1. orthorhombic Ga3B2P5 [Imm2]: PBEsol formation energy per atom -0.3 eV per atom
2. Rb3TeF [Pm-3m], +3% biaxial strain in the (001) plane, other dimensions held: DD-r²SCANH+SOC theoretical Eg 3.7 eV